{"formula": "the aqueous conversion of [BiF(OH)(H2O)3]⁺ (distorted square pyramidal, singlet) to [BiF(OH)(H2O)2]⁺ (seesaw, singlet)", "case": "balanced by liquid water", "xc": "LC-ωPBE-D3(BJ)/SMD//B3LYP-D4 with no outer waters", "remark": "not checked against measurements", "standard Gibbs energy difference (products − reactants) at 25 °C [kJ mol⁻¹]": -0.1}
{"formula": "aqueous conversion of [Fe(H2P2O7)(H2O)4]⁺ (octahedral, sextet, ligand bound by 2 phosphoryl O, protonated at phosphoryl O ×2) to [Fe(H2P2O7)(H2O)5]⁺ (octahedral, sextet, ligand bound by 1 phosphoryl O, protonated at phosphoryl O ×2)", "case": "balanced by liquid water; ligand, in any protonation state: pyrophosphate", "xc": "ωB97M-V/SMD//B3LYP-D4 with no outer waters", "remark": "not checked against measurements", "standard Gibbs energy difference (products − reactants) at 25 °C [kJ mol⁻¹]": 13.0}
{"formula": "the aqueous conversion of [In(C6H6O7)(H2O)4]⁺ (pentagonal bipyramidal, singlet, ligand bound by 1 alcohol OH and 2 carboxyl O, protonated at carboxyl O and coordinated alcohol O) to [In(C6H6O7)(H2O)6]⁺ (pentagonal bipyramidal, singlet, ligand bound by 1 carboxyl O, protonated at alcohol O and carboxyl O)", "case": "balanced by liquid water; ligand, in any protonation state: citrate", "xc": "r2SCAN-D4/SMD//B3LYP-D4 with no outer waters", "remark": "not checked against measurements", "standard Gibbs energy difference (products − reactants) at 25 °C [kJ mol⁻¹]": 4.6}
{"formula": "the aqueous conversion of [Ce(OH)2(H2O)5]⁺ (distorted capped trigonal prismatic, doublet) to [Ce(OH)2(H2O)4]⁺ (octahedral, doublet)", "case": "balanced by liquid water", "xc": "PBE0-D3(BJ)/SMD//B3LYP-D4 with no outer waters", "remark": "not checked against measurements", "standard Gibbs energy difference (products − reactants) at 25 °C [kJ mol⁻¹]": -7.2}
{"formula": "aqueous conversion of [In(C6H8N3O2)(H2O)3]²⁺ (octahedral, singlet, ligand bound by 1 amine N, 1 carboxyl O and 1 ring N, protonated at ring N) to [In(C6H8N3O2)(H2O)4]²⁺ (pentagonal bipyramidal, singlet, ligand bound by 1 amine N, 1 carboxyl O and 1 ring N, protonated at ring N)", "case": "balanced by liquid water; ligand, in any protonation state: L-histidinate", "xc": "r2SCAN-D4/SMD//B3LYP-D4 with no outer waters", "remark": "not checked against measurements", "standard Gibbs energy difference (products − reactants) at 25 °C [kJ mol⁻¹]": 10.4}
{"formula": "aqueous conversion of [Al(C6H6NO6)(H2O)2] (octahedral, singlet, ligand bound by 1 amine N and 3 carboxyl O) to [Al(C6H6NO6)(H2O)] (trigonal bipyramidal, singlet, ligand bound by 1 amine N and 3 carboxyl O)", "case": "balanced by liquid water; ligand, in any protonation state: nitrilotriacetate", "xc": "r2SCAN-D4/SMD//B3LYP-D4 with no outer waters", "remark": "not checked against measurements", "standard Gibbs energy difference (products − reactants) at 25 °C [kJ mol⁻¹]": 19.9}
{"formula": "the aqueous conversion of [In(C4H4O6)(OH)(H2O)2] (distorted octahedral, singlet, ligand bound by 1 alcohol OH and 2 carboxyl O, protonated at alcohol O and coordinated alcohol O) to [In(C4H4O6)(OH)(H2O)4] (octahedral, singlet, ligand bound by 1 carboxyl O, protonated at alcohol O ×2)", "case": "balanced by liquid water; ligand, in any protonation state: L-tartrate", "xc": "r2SCAN-D4/SMD//B3LYP-D4 with no outer waters", "remark": "not checked against measurements", "standard Gibbs energy difference (products − reactants) at 25 °C [kJ mol⁻¹]": -4.4}
{"formula": "the aqueous conversion of [SnCl(OH)(H2O)2] (seesaw, singlet) to [SnCl(OH)(H2O)] (trigonal pyramidal, singlet)", "case": "balanced by liquid water", "xc": "ωB97M-V/SMD//B3LYP-D4 with no outer waters", "remark": "not checked against measurements", "standard Gibbs energy difference (products − reactants) at 25 °C [kJ mol⁻¹]": -5.8}
{"formula": "aqueous conversion of [ZnF2(H2O)4] (octahedral, singlet) to [ZnF2(H2O)2] (tetrahedral, singlet)", "case": "balancing H2O in the liquid state", "xc": "ωB97M-V/SMD//B3LYP-D4 with no outer waters", "remark": "not checked against measurements", "standard Gibbs energy difference (products − reactants) at 25 °C [kJ mol⁻¹]": -6.1}
{"formula": "the aqueous conversion of [Pb(H3SiO4)(H2O)3]⁺ (distorted seesaw, singlet, ligand bound by 1 O, protonated at O ×3) to [Pb(H3SiO4)(H2O)4]⁺ (square pyramidal, singlet, ligand bound by 1 O, protonated at O ×3)", "case": "balanced by liquid water; ligand, in any protonation state: silicate", "xc": "PBE0-D3(BJ)/SMD//B3LYP-D4 with no outer waters", "remark": "not checked against measurements", "standard Gibbs energy difference (products − reactants) at 25 °C [kJ mol⁻¹]": 8.7}
{"formula": "aqueous conversion of [La(H2PO4)(H2O)8]²⁺ (tricapped trigonal prismatic, singlet, ligand bound by 1 phosphoryl O, protonated at phosphoryl O ×2) to [La(H2PO4)(H2O)7]²⁺ (square antiprismatic, singlet, ligand bound by 1 phosphoryl O, protonated at phosphoryl O ×2)", "case": "balanced by liquid water; ligand, in any protonation state: phosphate", "xc": "r2SCAN-D4/SMD//B3LYP-D4 with no outer waters", "remark": "not checked against measurements", "standard Gibbs energy difference (products − reactants) at 25 °C [kJ mol⁻¹]": 1.4}
{"formula": "aqueous conversion of [Mn(NH3)2(H2O)4]²⁺ (octahedral, sextet) to [Mn(NH3)2(H2O)3]²⁺ (trigonal bipyramidal, sextet)", "case": "balancing H2O in the liquid state", "xc": "r2SCAN-D4/SMD//B3LYP-D4 with no outer waters", "remark": "not checked against measurements", "standard Gibbs energy difference (products − reactants) at 25 °C [kJ mol⁻¹]": 15.1}
{"formula": "aqueous conversion of [CeCl2(H2O)7]⁺ (capped square antiprismatic, doublet) to [CeCl2(H2O)6]⁺ (square antiprismatic, doublet)", "case": "balancing H2O in the liquid state", "xc": "ωB97M-V/SMD//B3LYP-D4 with no outer waters", "remark": "not checked against measurements", "standard Gibbs energy difference (products − reactants) at 25 °C [kJ mol⁻¹]": 2.3}
{"formula": "aqueous conversion of [Zn(NH3)(OH)(H2O)3]⁺ (trigonal bipyramidal, singlet) to [Zn(NH3)(OH)(H2O)2]⁺ (tetrahedral, singlet)", "case": "balancing H2O in the liquid state", "xc": "r2SCAN-D4/SMD//B3LYP-D4 with no outer waters", "remark": "not checked against measurements", "standard Gibbs energy difference (products − reactants) at 25 °C [kJ mol⁻¹]": 1.5}
{"formula": "aqueous conversion of [B(HPO4)(OH)2]⁻ (trigonal planar, singlet, ligand bound by 1 phosphoryl O, protonated at phosphoryl O) to [B(HPO4)(OH)2(H2O)]⁻ (tetrahedral, singlet, ligand bound by 1 phosphoryl O, protonated at phosphoryl O)", "case": "balanced by liquid water; ligand, in any protonation state: phosphate", "xc": "LC-ωPBE-D3(BJ)/SMD//B3LYP-D4 with no outer waters", "remark": "not checked against measurements", "standard Gibbs energy difference (products − reactants) at 25 °C [kJ mol⁻¹]": 31.5}
{"formula": "aqueous conversion of [Mn(NH3)3(H2O)3]²⁺ (octahedral, sextet) to [Mn(NH3)3(H2O)]²⁺ (tetrahedral, sextet)", "case": "balancing H2O in the liquid state", "xc": "ωB97M-V/SMD//B3LYP-D4 with no outer waters", "remark": "not checked against measurements", "standard Gibbs energy difference (products − reactants) at 25 °C [kJ mol⁻¹]": 21.3}
{"formula": "aqueous conversion of [Co(C6H5O2)(H2O)4]⁺ (octahedral, quartet, ligand bound by 1 phenolic O and 1 phenolic OH, protonated at coordinated phenolic O) to [Co(C6H5O2)(H2O)5]⁺ (octahedral, quartet, ligand bound by 1 phenolic O, protonated at phenolic O)", "case": "balanced by liquid water; ligand, in any protonation state: catecholate", "xc": "ωB97M-V/SMD//B3LYP-D4 with 12 explicit outer waters and a learned potential's vibrations", "remark": "not checked against measurements; unsure by about 10 kJ/mol", "standard Gibbs energy difference (products − reactants) at 25 °C [kJ mol⁻¹]": 23.0}
{"formula": "aqueous conversion of C10H16N2O8 (singlet, protonated at amine N ×2 and carboxyl O ×2) to C10H16N2O8 (singlet, closed by a hydrogen bond from an acidic OH to another of its oxygens, protonated at amine N ×2 and carboxyl O ×2)", "case": "ligand, in any protonation state: ethylenediaminetetraacetate", "xc": "LC-ωPBE-D3(BJ)/SMD//B3LYP-D4 with no outer waters", "remark": "not checked against measurements", "standard Gibbs energy difference (products − reactants) at 25 °C [kJ mol⁻¹]": -1.3}
{"formula": "aqueous conversion of [MoF2(OH)4]²⁻ (octahedral, triplet) to [MoOF2(OH)2]²⁻ (trigonal bipyramidal, singlet)", "case": "balancing H2O in the liquid state", "xc": "PBE0-D3(BJ)/SMD//B3LYP-D4 with no outer waters", "remark": "not checked against measurements", "standard Gibbs energy difference (products − reactants) at 25 °C [kJ mol⁻¹]": 41.7}
{"formula": "aqueous conversion of [YCl2(H2O)6]⁺ (dodecahedral, singlet) to [YCl2(H2O)4]⁺ (octahedral, singlet)", "case": "balancing H2O in the liquid state", "xc": "PBE0-D3(BJ)/SMD//B3LYP-D4 with no outer waters", "remark": "not checked against measurements", "standard Gibbs energy difference (products − reactants) at 25 °C [kJ mol⁻¹]": 5.2}
{"formula": "aqueous conversion of [Ca(C6H4O2)(H2O)6] (capped octahedral, singlet, ligand bound by 1 phenolic O) to [Ca(C6H4O2)(H2O)7] (square antiprismatic, singlet, ligand bound by 1 phenolic O)", "case": "balanced by liquid water; ligand, in any protonation state: catecholate", "xc": "ωB97M-V/SMD//B3LYP-D4 with no outer waters", "remark": "not checked against measurements", "standard Gibbs energy difference (products − reactants) at 25 °C [kJ mol⁻¹]": 5.5}
{"formula": "aqueous conversion of [Zn(CH2N5)(OH)(H2O)2] (tetrahedral, singlet, ligand bound by 1 ring N) to [Zn(CH2N5)(OH)(H2O)4] (octahedral, singlet, ligand bound by 1 ring N)", "case": "balanced by liquid water; ligand, in any protonation state: 5-aminotetrazolate", "xc": "ωB97M-V/SMD//B3LYP-D4 with 12 explicit outer waters and a learned potential's vibrations", "remark": "not checked against measurements; unsure by about 10 kJ/mol", "standard Gibbs energy difference (products − reactants) at 25 °C [kJ mol⁻¹]": 6.0}
{"formula": "aqueous conversion of [B(H2PO4)(OH)2(H2O)] (tetrahedral, singlet, ligand bound by 1 phosphoryl O, protonated at phosphoryl O ×2) to [B(H2PO4)(OH)2] (trigonal planar, singlet, ligand bound by 1 phosphoryl O, protonated at phosphoryl O ×2)", "case": "balanced by liquid water; ligand, in any protonation state: phosphate", "xc": "ωB97M-V/SMD//B3LYP-D4 with 12 explicit outer waters and a learned potential's vibrations", "remark": "not checked against measurements; unsure by about 10 kJ/mol", "standard Gibbs energy difference (products − reactants) at 25 °C [kJ mol⁻¹]": 11.0}
{"formula": "aqueous conversion of [CeF2(H2O)6]²⁺ (dodecahedral, singlet) to [CeF2(H2O)7]²⁺ (tricapped trigonal prismatic, singlet)", "case": "balancing H2O in the liquid state", "xc": "ωB97M-V/SMD//B3LYP-D4 with no outer waters", "remark": "not checked against measurements", "standard Gibbs energy difference (products − reactants) at 25 °C [kJ mol⁻¹]": 20.6}